crystal, symmetry, functional, softest optical mode frequency at q = 0 (negative if unstable) [cm-1]
SnSc2MgO6, R3, MACE-MPA-0 (machine-learned potential), 179.7
NaC2Se2, C2/m, PBEsol, 45.28
Y2SnS, R-3m, LDA, 104.2
GeSe2, P3121, WC, 22.67